Calculated properties

With PET-OMat-S (machine-learned potential), we obtain for Y₂Sc₅InN₈ (space group C222, orthorhombic) a V/N of 13 Å^3/atom.
Calculations on ordered Ga₀.₂Al₀.₈P (space group R3m, rhombohedral) with HSE06 yield a calculated energy gap of 2.2 eV.
With PBE, we obtain for Mn2FeNi3 (space group Pmmm) (-3% uniaxial strain along [100]) a D(E) averaged from about 0.2 eV below to about 0.2 eV above E_F of 1.200 states/eV per atom, a spin polarization near the Fermi level of 27.63 % and a largest atomic spin magnetic moment of 2.304 μB.
Calculations on B20 iron monosilicide (+2% biaxial strain in the (111) plane) with PBEsol yield a V/N of 11 Å^3/atom.
Calculations on Ni₃GeO₄ (space group Cm, monoclinic) (+2% uniaxial strain along [001], other dimensions held) with rev-vdW-DF2 yield a mean NN distance of 1.996 Å, a distance from oxygen to the closest atom in its first coordination shell of 1.966 Å and a maximum distance from O to its first-shell neighbors of 2.341 Å.
Calculations on LiHgSn (space group P63/mmc) with LDA (VWN) yield a calculated energy gap of 0.0 eV.
Calculations on Ca3MnO4 (space group C2/m) (+0.5% biaxial strain in the (010) plane) with rigid-ion Morse (force field) yield a strain energy per atom of 0.432 meV per atom and a half-trace of the in-plane stress tensor (compression negative) of 1.075 GPa.
Calculations on PtNiGe₂ (space group P2₁/c, monoclinic) with PBE yield a D(E) averaged from about 0.4 eV below to about 0.4 eV above E_F of 0.297 states/eV per atom.